1. Bi₂Ni₃Te₂ (space group C2/m, #12): PET-OMat-S (machine-learned potential) incompressibility 74 GPa